Formula  Space group  Case  Functional  Density of states within about 0.4 eV of the Fermi level [states/eV per atom]
TiWSi  Pnma, #62  Mg_Ti, 1 in 8  GGA-PBEsol  0.415